First-principles data

* P-3m1 Ta2C(01-11) on C2/c CaGa4O7(110), fit 2: r2SCAN+rVV10 with HSE06 band edges (remark: this method failed a lab check: a barrier's change between two metals on one substrate) Schottky barrier to the conduction band 0.647 eV, Schottky barrier to the valence band 3.84 eV
* Bi(0001) on SrMg2As2(0001), coincidence cell 2: r2SCAN+rVV10 (remark: this method failed a lab check: work of separation) interfacial work of separation 0.427 J/m^2
* La3Mg on amorphous HfO2: r2SCAN with HSE06 band edges (remark: a learned potential made the glass; doubtful) Schottky barrier to the valence band 4.55 eV
* NbTe4(100)/ZnSnAs2(110) contact: r2SCAN+rVV10 with HSE06 band edges (remark: this method failed a lab check: a barrier's change between two metals on one substrate) Schottky barrier to the conduction band 0.392 eV, Schottky barrier to the valence band 0.251 eV
* I-42d CuGaTe2(110) on F-43m InP(110): r2SCAN+rVV10 interfacial work of separation 1.34 J/m^2, minimum interfacial distance 2.22 Å, interface dipole Δ 0.00784 eV
* CuBSe2(110) on RuSe2(100): r2SCAN+rVV10 interfacial work of separation 0.389 J/m^2, minimum interfacial distance 2.08 Å, interface dipole Δ 0.00816 eV
* V(110) on LaP(100), coincidence cell 2: r2SCAN+rVV10 (remark: this method failed a lab check: work of separation) interfacial work of separation 2.83 J/m^2
* In(110) on MgPd(110), coincidence cell 4: r2SCAN+rVV10 interfacial work of separation 1.70 J/m^2, minimum interfacial distance 2.72 Å, contact potential difference -0.137 eV
* Au(111) on CaWO4(001) (scheelite structure): r2SCAN+rVV10 with HSE06 band edges Schottky barrier to the conduction band 1.84 eV
* SrS(100)/La2SiO5(010) stack: r2SCAN+rVV10 with HSE06 band edges ΔE_v (SrS relative to La2SiO5) 1.91 eV, ΔE_c (SrS relative to La2SiO5) -0.920 eV
* AgAlS2(103) on CuGaSe2(103): r2SCAN+rVV10 interfacial work of separation 1.69 J/m^2, minimum interfacial distance 2.29 Å, interface dipole Δ 0.606 eV
* Pm-3m TmMg(111) on Fm-3m Au(111): r2SCAN+rVV10 interfacial work of separation 4.44 J/m^2, minimum interfacial distance 2.56 Å, contact potential difference -1.62 eV
* R-3m KTbS2(0001) on Fm-3m Mg2Sn(111): r2SCAN+rVV10 interfacial work of separation 0.455 J/m^2, minimum interfacial distance 2.43 Å, interface dipole Δ -2.58 eV
* Ta(110) on hexagonal CuI(10-10): r2SCAN+rVV10 minimum interfacial distance 2.60 Å, interface dipole Δ 0.0321 eV
* Pmc21 AlGaN2(010) [wurtzite (10-10)] on C2/c BiVO4(110): r2SCAN+rVV10 interfacial work of separation 1.05 J/m^2, minimum interfacial distance 1.90 Å, interface dipole Δ 0.455 eV
* SnO2(110) on Ag3PS4(100): r2SCAN+rVV10 interfacial work of separation 0.887 J/m^2, minimum interfacial distance 2.24 Å, interface dipole Δ 0.639 eV
* Sn on a CdS(0001) substrate: r²SCAN specific interface energy γ_i 0.372 J/m^2
* Ag(111) on Ca3VN3(001), coincidence cell 2: r2SCAN+rVV10 (remark: this method failed a lab check: work of separation) interfacial work of separation 1.47 J/m^2
* hexagonal La(0001) on Mo2GaC(0001): r2SCAN+rVV10 interfacial work of separation 3.40 J/m^2, minimum interfacial distance 2.97 Å, contact potential difference -1.29 eV
* P63/mmc Cr2AlC(0001) on R-3c InF3(0001): r2SCAN+rVV10 with HSE06 band edges (remark: this method failed a lab check: a barrier's change between two metals on one substrate) Schottky barrier to the conduction band 0.521 eV, Schottky barrier to the valence band 5.92 eV
* Ag(111)/NaHoS2(0001) contact, coincidence cell 2: r2SCAN+rVV10 with HSE06 band edges (remark: this method failed a lab check: a barrier's change between two metals on one substrate; 4f levels left out) Schottky barrier to the conduction band 2.23 eV, Schottky barrier to the valence band 0.877 eV
* Co(0001)/SnO2-terminated cubic perovskite-structured BaSnO3(001): r2SCAN+rVV10 equilibrium interfacial distance d_0 1.87 Å
* trigonal Si3N4(10-10) on TlBiS2(01-12): r2SCAN+rVV10 interfacial work of separation 1.36 J/m^2, minimum interfacial distance 1.73 Å, interface dipole Δ 0.132 eV
* PtGe2(110)/Ag2SO4(011) contact: r2SCAN+rVV10 with HSE06 band edges (remark: this method failed a lab check: a barrier's change between two metals on one substrate) Schottky barrier to the conduction band 1.03 eV, Schottky barrier to the valence band 2.13 eV